First-principles data

At the HSE level, ScNi4Cu (F-43m, cubic) (at 4 GPa) shows a lowest zone-center optical phonon frequency (negative if imaginary) of 122.3 cm⁻¹. At the r²SCAN level, Ta2VSi2Ge (Cmmm, orthorhombic) shows a ρ of 9.931 g/cc, an average nearest-neighbor distance of 2.523 angstrom, a unit-cell edge length a of 3.489 angstrom, a cell length b of 4.620 angstrom, a unit-cell edge length c of 11.24 angstrom and a mean Ta-site bond distance (CN = 12) of 2.849 angstrom. At the HISS+SOC level, Rb2ThSnS4 (P2/m, monoclinic) (remark: doubtful) shows a hole effective mass (harmonic mean over directions) of 0.510 m₀. According to r²SCAN, Sr4SbBr5 (C2/m, monoclinic) has an average nearest-neighbor distance around Sr (CN = 6) of 3.178 angstrom. According to DFT-LDA, Pd3In (Pm-3m) has a volume of 15.2 Å3/atom. According to r²SCAN, V2Ni2PtPd (Pmm2) (-1.5% biaxial strain in the (100) plane) (remark: without LO-TO splitting) has a highest Γ-point phonon frequency of 288 cm⁻¹. At the GGA-PBEsol level, Mn2CdHgS3Se (Pm, monoclinic) (remark: not the ground state; doubtful: the gap is so narrow that the bands may be crossed or inverted) shows a computed E_g of 0.09 eV. According to DFT-LDA, ScSnTe (P4/nmm, tetragonal) (at 2 GPa) has a computed E_g of 0.00 eV.